When the zirconium–vacancy complex (Zr_Al–v_N) in wurtzite aluminium nitride (charge +1, spin 1/2, about Cs symmetry, nucleus: Al with 3 N at 1.86 to 1.90 Å, 2.91 Å from the atom with the most spin) is calculated with HSE06 (remark: the isotropic part lacks core polarization), the smallest-magnitude principal value of the ²⁷Al hyperfine tensor is 92.5 MHz, the principal ²⁷Al hyperfine coupling of second-largest magnitude is 93.6 MHz and the principal ²⁷Al hyperfine coupling of largest magnitude is 136 MHz.